Computed values

trigonal ZrTe2(0001)/trigonal CaMg2As2(0001) | r2SCAN+rVV10 with HSE06 band edges (remark: this method failed a lab check: a barrier's change between two metals on one substrate) | electron injection barrier 1.84 eV | hole injection barrier 0.01 eV